First-principles data

Task: estimate the PBEsol on rescaled r2SCAN geometries result for a freestanding 0.8-nm-thick (0001)-oriented thin film of MoP (space group P-6m2, #187) (5 atomic layers, both faces Mo-terminated, with 5.5 O atoms/nm² adsorbed in an ordered layer on the top face) (remark: not checked against measurements).
Answer: E_ads per O atom (vs. ½ O2, negative = exothermic, ZPE excluded) -4.42 eV

Task: estimate the ωB97M-V//ωB97X-D3(BJ) result for the gas-phase dissociative electron attachment e⁻ + BCl(NEt2) → BCl + NEt2⁻ (remark: not checked against measurements).
Answer: Eth (thermochemical, 0 K) 2.86 eV

Q: What does PBE0-D3(BJ) give for the gas-phase reaction V(NiPr2)4 → VH(NiPr2)3 + iPrN=CMe2 (remark: not checked against measurements)?
A: The reaction enthalpy change, ΔH_rxn (298 K) is 103.0 kJ/mol and the entropy of reaction at 298 K and 1 bar is 244 J/(mol K).

Task: estimate the r2SCAN+rVV10 result for the reaction Si-H + H2O → Si-OH + H2 of one molecule with one Si-H bond in hydrogenated amorphous silicon carbonitride (a-SiCN:H, 21 at.% H, Si46N32C26H28 cell) (at one 1.49 Å bond picked as typical, with the attacked Si bonded to 1 H, 1 N and 2 C, and the leaving H to 1 Si, at the transition state) (remark: the glass is a bond-switching model).
Answer: Bader charge on Si at the site of attack 2.82 e, AIM charge on the departing hydrogen atom -0.57 e, Bader charge on the O atom of the molecule -1.37 e and atoms-in-molecules (AIM) net charge of the transferred hydrogen 0.51 e

Task: estimate the r2SCAN+rVV10 result for polar orthorhombic (Pca21) Hf0.5Zr0.5O2 with Ga on 6.25% of the cation sites and compensating vacancies on 1.56% of the O sites (clamped to the polar phase's (111) plane at -1% biaxial strain, in its own lowest orientation, one quasi-random Hf15Zr15Ga2O63 cell) (remark: not checked against measurements).
Answer: pseudocubic lattice parameter, shortest axis 5.017 angstrom, intermediate edge length of the pseudocubic cell 5.039 angstrom and pseudocubic long-axis length 5.220 angstrom

Q: What does r2SCAN+rVV10 give for polar Pca2₁ HfO2 with cation-site fractions of 6.25% In and 6.25% Ta (stress-free, one quasi-random Hf28In2Ta2O64 cell, uniform polarization reversal with the polar and spacer layers swapping roles)?
A: The mean anion shift relative to the cation sublattice is 0.570 angstrom and the effective charge per anion over the polarization reversal path is -1.95 e.

Task: estimate the rev-vdW-DF2 result for SiCl2CH3* → SiClCH3* + Cl* on Ru(0001).
Answer: Si-Cl bond length in the transition state (breaking bond) 2.40 angstrom, imaginary frequency of the transition state (magnitude, rigid slab) 72 cm-1, Q_ads^TS (Bader, net) -0.09 e and ZPE correction to the forward barrier -0.01 eV

Task: estimate the r2SCAN+rVV10 result for wurtzite GaN with In on 25% of the cation sites (stress-free, one quasi-random Ga36In12N48 cell, uniform polarization reversal through the layered hexagonal structure) (remark: this method missed its lab check; real films switch at far lower fields).
Answer: Ec (intrinsic, max. path slope, forward) 37.2 MV/cm and intrinsic coercive field from the maximum slope of the switching path, backward 36.8 MV/cm

Q: What does optB88-vdW//r2SCAN+rVV10 give for the reaction O-H* + BuCHCH2 → O-(BuCHCH2·H)* (BuCHCH2 = 1-hexene) on methylated a-SiO2 (SiOCH model) with 2.8 Si-CH3 and 1.4 OH per nm² (1.45 nm² cell) (remark: r2SCAN+rVV10 missed its lab check on barriers; one patch of a glass that a learned potential made; the slab may have a lower form)?
A: The ETS − EIS, with the adsorbed state as initial state (IS) is 1.75 eV and the ΔE‡ relative to the separated reactants is 0.89 eV.

Q: What does r²SCAN give for an H atom (of a hydroxyl; nearest O at 0.972 and 2.05 Å; its O has In at 2.18 Å (which has 6 O), In at 2.30 Å (6 O), In at 2.42 Å (5 O)) at interstitial H (charge -1; as a hydroxyl; nearest metals In at 2.7 Å, In at 2.8 Å, In at 2.9 Å, In at 3.0 Å and Zn at 3.1 Å) in amorphous indium gallium zinc oxide with an atomic ratio of In:Ga:Zn = 3:1:1 (remark: such values missed their lab check, which had only other elements; a learned potential made the glass; metals trap two of the electrons, and in HSE06 such forms are almost never as stable as charge +1; includes a lasting rearrangement of the glass)?
A: The ²H C_Q is 0.275 MHz and the quadrupolar asymmetry parameter ηQ is 0.03.

Task: estimate the r²SCAN result for the O-Te pair (O_{i}–Te_{Si}) in diamond cubic Si (charge +1, Cs symmetry, local vibrational mode: the 2nd highest of 2, mostly of atoms other than the defect's O).
Answer: squared amplitude of the normalized mass-weighted eigenvector on a Si atom 1.63 Å from the defect O 0.47, squared amplitude of the normalized mass-weighted eigenvector on a Si atom 1.60 Å from the defect O 0.45 and kinetic energy distribution (KED) fraction for the O atom in the defect 0.05

Task: estimate the optB88-vdW//r2SCAN+rVV10 result for the reaction O-H* + Hf(NMe2)4 → O-Hf(NMe2)3* + HNMe2 (Hf(NMe2)4 = tetrakis(dimethylamido)hafnium) at a full inhibitor layer of acetylacetone (enol) (bound by Hacac + OH* → C5H7O2* + H2O; 3.6 per nm²) on a-Al2O3 (7.2 OH/nm²) (1.11 nm² cell) (remark: not checked against measurements; from a constrained structure, not a true saddle; one patch of a glass that a learned potential made; the slab has a lower form).
Answer: ΔE‡ relative to the separated reactants 0.79 eV and ETS − EIS, with the adsorbed state as initial state (IS) 1.73 eV

Q: What does HSE06-D3(BJ)//r2SCAN+rVV10 give for the reaction O-H* + Hf(NMe2)4 → O-Hf(NMe2)3* + HNMe2 (Hf(NMe2)4 = tetrakis(dimethylamido)hafnium) at a full inhibitor layer of pyrrole (bound by pyrrole + OH* → C4H4N* + H2O; 3.3 per nm²), less one molecule per cell, on a-HfO2 (6.7 OH/nm²) (1.19 nm² cell) (remark: not checked against measurements; one patch of a glass that a learned potential made)?
A: The energy change of reaction from isolated reactants to adsorbed products is -2.50 eV and the reaction energy between isolated reactants and isolated products is -1.14 eV.

Task: estimate the PBE0-D3(BJ)//ωB97X-D3(BJ) result for the gas-phase dissociative electron attachment e⁻ + InCl2I → InClI + Cl⁻ (remark: not checked against measurements).
Answer: Eth (thermochemical, 0 K) 0.04 eV

Q: What does r2SCAN+rVV10 give for antipolar o-HfO2 (Pbca) with Si substituted at 6.25% of the cation sites (clamped to the polar phase's (001) plane at +3% biaxial strain, in its own lowest orientation, one quasi-random Hf30Si2O64 cell) (remark: not checked against measurements)?
A: The energy relative to the monoclinic film is 119.8 meV per formula unit.

Q: What does scalar-relativistic r2SCAN give for an isolated pair of neutral Mo and Ta atoms (lowest electronic state found)?
A: The ε_HOMO(R = 0.35 Å) is -4.52 eV, the ε_HOMO(R = 0.4 Å) is -2.93 eV, the ε_HOMO(R = 0.45 Å) is -2.79 eV, the ε_HOMO(R = 0.5 Å) is -1.94 eV, the ε_HOMO(R = 0.6 Å) is -1.93 eV and the ε_HOMO(R = 0.7 Å) is -1.95 eV.

Task: estimate the rev-vdW-DF2 on r2SCAN+rVV10 geometries result for one Sb atom on defect-free freestanding single-layer InSe (remark: the same calculation in r2SCAN+rVV10 missed its lab check).
Answer: binding energy at the global-minimum site with respect to the free atom, positive if bound 0.31 eV and saddle-point energy for passing through, measured from the free-atom limit 0.63 eV

Q: What does RPBE//r2SCAN+rVV10 give for the reaction Zr* + 4 F* + 2 pyridine(g) → Zr vacancy + ZrF4(py)2(g) (py = pyridine) at a top Zr atom (originally bonded to 6 F) on (-111) surface of β-ZrF4 (1.80 nm² cell) (remark: not checked against measurements)?
A: The overall reaction energy per atom removed is -0.56 eV.

Q: What does rev-vdW-DF2 give for H_Al in Al3Ta(110) (Al termination, depth 4.0 Å) (H sits at the side of the vacancy, whose formation is included)?
A: The H height above the topmost atoms of the clean surface is -3.23 angstrom, the off-center displacement of H is 1.05 angstrom, the d_min(H–Ta) is 2.01 angstrom, the d_min(H–Al) is 2.29 angstrom, the q_Bader(H) is -0.50 e and the maximal displacement magnitude among host atoms is 0.12 angstrom.

Q: What does PBEsol give for HfO2:Ti (6.25 cat%) in the monoclinic P21/c phase (clamped to the polar phase's (001) plane at +3% biaxial strain, in its own lowest orientation, one quasi-random Hf30Ti2O64 cell) (remark: not checked against measurements)?
A: The average clamped static dielectric constant is 19.8, the clamped static ε⊥ with the long axis and the twofold axis in-plane is 22.5, the tr(ε∞)/3 is 5.07, the lowest principal clamped static permittivity ε^S is 16.4, the intermediate principal component of the static permittivity tensor (clamped) is 20.4 and the largest principal low-frequency dielectric constant, clamped (fixed strain) is 22.6.

Task: estimate the LAK result for Cr3Si-type Mo3Si (remark: not checked against measurements).
Answer: areal ballistic conductance for transport normal to the (001) plane 0.817 ×10¹⁵ S/m², areal ballistic conductance for transport normal to the (110) plane 0.773 ×10¹⁵ S/m², areal ballistic conductance for transport normal to the (111) plane 0.771 ×10¹⁵ S/m² and ballistic conductance per area, mean over all planes 0.788 ×10¹⁵ S/m²

Task: estimate the transition-state theory on optB88-vdW//r2SCAN+rVV10 result for bis(ethylcyclopentadienyl)ruthenium adsorbed on a full inhibitor layer of acetylacetone (enol) (bound by Hacac → C5H7O2* + ½ H2; 2.7 per nm²), less one molecule per cell, on clean Cu(111) (1.48 nm² cell, gas at 10 Pa) (remark: not checked against measurements; the inhibitors move aside, over an unknown barrier; with estimated vibrations).
Answer: log₁₀ of the equilibrium fractional surface coverage of the undissociated molecule at 250 °C, reactions excluded -4.4

Q: What does r2SCAN-D4//ωB97X-D3(BJ) give for gaseous NFCl2 (name: dichlorofluoroamine) (remark: not checked against measurements; not a one-electron transition, so may not be a spectrum's first strong band)?
A: The vertical detachment energy of the anion (weakly bound fragments) is 3.67 eV.

Q: What does r²SCAN give for the hcp Ru(0001) / I4/mmm Pt2Si(112) junction (listed from the bottom up, matched at 15:4 surface cells, strained by up to 1.9%, close-packed rows parallel) (remark: an idealized interface)?
A: The Ru–Pt2Si interlayer spacing (Ru bottom, Pt2Si top) is 2.26 angstrom, the shortest Ru–Si bond across the interface of lower Ru and upper Pt2Si is 2.49 angstrom and the shortest Ru–Pt bond across the interface of lower Ru and upper Pt2Si is 2.66 angstrom.

Q: What does r²SCAN give for a free-standing 1.89 nm thick (111) film of Al3Sc (space group Pm-3m) (8 atomic layers, with 3.5 O atoms/nm² adsorbed in an ordered layer on the top face)?
A: The O height above the topmost atom of the film is 0.76 angstrom, the shortest O–Al adsorbate–substrate distance is 1.82 angstrom and the shortest O–Sc adsorbate–substrate distance is 2.04 angstrom.

Task: estimate the RPBE on r2SCAN+rVV10 geometries result for a shorted capacitor of tetragonal (P4mm) PbTiO3 (001) between SrO-ended SrRuO3(001) electrodes (17 cation planes thick, ending in TiO2, at -2% biaxial strain, cubic perovskite SrRuO3 strained to fit the film, abrupt single-domain model) (remark: the same calculation in HSE06 missed its lab check; sensitive to spin; carriers spilled into the film in r2SCAN+rVV10, so barriers and fields reflect a pinned band edge, not the interface).
Answer: electron Schottky barrier height with polarization pointing away from the interface 1.53 eV, Φn (P pointing toward the interface) -0.47 eV, hole Schottky barrier height with polarization pointing away from the interface 0.17 eV and hole injection barrier at the electrode to which the polarization points 2.17 eV

Task: estimate the r²SCAN result for an In atom (bonded to 6 O; 3.78 Å from the defect) at interstitial H (charge +1; as a hydroxyl; nearest metals Zn at 2.3 Å, In at 2.6 Å, In at 2.8 Å, Ga at 2.8 Å and Zn at 3.3 Å) in amorphous In-Ga-Zn oxide (In:Ga:Zn = 1:1:2) (remark: not checked against measurements; a learned potential made the glass; without the cell's charged background, about 0.2 eV higher per unit of positive charge; with the core hole its sign may differ).
Answer: initial-state In 1s core-level shift (CLS) from the mean In binding energy in the defect-free film 0.30 eV and initial-state ΔBE(In 1s) vs. the same atom without the defect 0.07 eV

Task: estimate the rev-vdW-DF2 result for pseudomorphic Zn on a WSe2 monolayer (remark: the same calculation in r2SCAN+rVV10 missed its lab check on wetting).
Answer: layer 1 addition energy per atom, relative to the equilibrium bulk metal (negative: wets) 0.70 eV, energy per atom to add ML 2, referenced to strain-free bulk metal 0.38 eV, energy per atom to add ML 3, referenced to strain-free bulk metal 0.23 eV, Δγ for the first monolayer, bulk-metal reference 1.18 J/m² and average energy per atom to desorb the whole first monolayer as free atoms 0.41 eV

Task: estimate the HSE06-D3(BJ)//r2SCAN+rVV10 result for the reaction In* + 3 F* + pyridine(g) → In vacancy + InF3(py)(g) (py = pyridine) at a top In atom (originally bonded to 3 O and 3 F) on In2O3(111) (bixbyite, Ia-3, fluorinated surface, 3.4 F/nm²) (1.78 nm² cell) (remark: not checked against measurements).
Answer: overall reaction energy per atom removed 4.56 eV

Q: What does r2SCAN+rVV10 give for the band of the Si-N stretch of NH2 bonded to Si (mixed with the motion of the slab's own bonds; 2 modes per cell) at the reacting site before the step N-H* + SiMe2(NMe2)2 → N-SiMe2(NMe2)* + HNMe2 on (0001) surface of β-Si3N4 bearing 6.0 NH2 and 6.0 NH per square nanometer (1.5 nm² cell) (remark: not checked against measurements)?
A: The integrated IR absorption intensity per cell, polarised along the surface normal is 45 km/mol.

Q: What does harmonic transition-state theory on r2SCAN+rVV10//rev-vdW-DF2 give for the decomposition of surface-bound Al(CH3)2Cl to surface-bound Al(CH3)Cl and CH3 on aluminum-terminated RuAl(100) (remark: the same calculation in rev-vdW-DF2 missed its lab check on barriers)?
A: The lg(k_fwd/s⁻¹) at 200 °C is 0.5, the lg(k_fwd/s⁻¹) at 300 °C is 2.7, the lg(k_fwd/s⁻¹) at 400 °C is 4.3, the log10 of the reverse rate coefficient in s⁻¹ per surface site at 300 °C, for unit coverages of the reacting species is 6.8 and the log10 of the reactive sticking probability at 300 °C is -0.1.

Q: What does HSE06-D3(BJ)//r2SCAN+rVV10 give for the reaction GeH4(g) → GeH3* + H* (dissociative adsorption; GeH3 goes to the Sn atom and H to the Ge atom) at the two atoms of one dimer (bare Ge and bare Sn) on clean Ge(001)-2x1 (2.56 nm² cell) (remark: not checked against measurements)?
A: The adsorption energy before reaction, E(adsorbed) − E(separated) is -0.51 eV and the ΔE_rxn from the separated reactants to the product, at the most favourable site found is -1.47 eV.